transition-state theory on rev-vdW-DF2//r2SCAN+rVV10 gives the reaction O-[C3H9Si]* + Ni(dmap)2 → O-Ni(dmap)* + [C3H9Si]dmap (Ni(dmap)2 = bis(1-dimethylamino-2-propoxo)nickel) at a full inhibitor layer of (dimethylamino)trimethylsilane (bound by SiMe3(NMe2) + H* → SiC3H9* + C2H7N; 0.7 per nm²) on methylated a-SiO2 (SiOCH model) with 2.8 Si-CH3 and 1.4 OH per nm² (1.45 nm² slab cell, gas phase at 10 Pa) (remark: not checked against measurements; an unconfirmed saddle; one patch of a glass that a learned potential made; the slab may have a lower form; with estimated vibrations) a log10 of the rate constant from the adsorbed state in s⁻¹ at 250 °C of -8.1.
transition-state theory on optB88-vdW//r2SCAN+rVV10 gives the reaction O-[C2H6ClSi]* + Hf(NMe2)4 → O-Hf(NMe2)3* + [C2H6ClSi]NMe2 (Hf(NMe2)4 = tetrakis(dimethylamido)hafnium) at a full inhibitor layer of dichlorodimethylsilane (bound by SiMe2Cl2 + H* → SiC2H6Cl* + HCl; 3.3 per nm²), less one molecule per cell, on amorphous HfO2 with 6.7 OH per nm² (1.19 nm² cell, gas at 10 Pa) (remark: not checked against measurements; an unconfirmed saddle; one patch of a glass that a learned potential made; with estimated vibrations) a log10 of the rate constant from the adsorbed state in s⁻¹ at 250 °C of -7.7.
transition-state theory on rev-vdW-DF2//r2SCAN+rVV10 predicts that the reaction Ru(tmm)(CO)3 → C7H5O3Ru* + H* (by C-H scission; Ru(tmm)(CO)3 = tricarbonyl(trimethylenemethane)ruthenium) at a full inhibitor layer of aniline (bound by aniline → C6H6N* + ½ H2; 2.7 per nm²) on clean W(110) (1.48 nm² slab cell, gas phase at 10 Pa) (remark: not checked against measurements; an unconfirmed saddle; with estimated vibrations) has a log10 of the rate constant from the adsorbed state in s⁻¹ at 250 °C of -2.6.
transition-state theory on rev-vdW-DF2//r2SCAN+rVV10 gives the reaction Ru(tmm)(CO)3 → Ru(tmm)(CO)2* + CO* (Ru(tmm)(CO)3 = tricarbonyl(trimethylenemethane)ruthenium) at a full inhibitor layer of p-toluidine (bound by toluidine → C7H8N* + ½ H2; 1.9 per nm²) on bare Ru(0001) (1.57 nm² cell, gas at 10 Pa) (remark: not checked against measurements; from a constrained structure, not a true saddle; the inhibitors move aside, over an unknown barrier; the top may be a constrained point on the way into the layer; with estimated vibrations) a log10 of the rate constant from the adsorbed state in s⁻¹ at 250 °C of 0.2.